Simulation summary

## NbPt3 [Pm-3m, #221], ε_biax = +1% in the (001) plane, all other strains zero
BEEF-vdW results
remark: without LO-TO splitting
highest optical phonon frequency at Γ: 148 cm^-1

## YPt2Si2 [I4/mmm]
r²SCAN results
remark: without LO-TO splitting
highest optical phonon frequency at Γ: 435 cm^-1

## CuHg2TlTe4 [Cm, #8]
GGA-PBEsol results
Voigt–Reuss–Hill shear modulus: 14.34 GPa
Young's modulus (Voigt–Reuss–Hill average): 38.64 GPa
polycrystalline Poisson's ratio ν (Hill average): 0.347
polycrystalline longitudinal elastic wave velocity vl: 2.850 km s⁻¹
polycrystalline shear wave velocity: 1.378 km s⁻¹
elastic Debye temperature θD: 144.6 K

## LaYMo2N6 [Amm2, #38], ε_biax = -2.25% in the (010) plane, all other strains zero
GGA-PBEsol results
remark: doubtful
mean high-frequency relative permittivity: 10.26
directionally averaged long-wavelength refractive index: 3.203

## Ta3Au2 [I4/mmm, #139]
r²SCAN results
ΔHf: -0.17 eV atom⁻¹

## GaAl3As3Sb [R3m, #160]
PET-OMAD-S (machine-learned potential) results
volume per atom: 24.3 Å3/atom

## Ti2Ta2Mo [P-1, #2]
HSE results
computed band gap: 0.00 eV

## CaPdAgZn [R3m, #160]
r2SCAN+SOC results
ΔHf: -0.42 eV atom⁻¹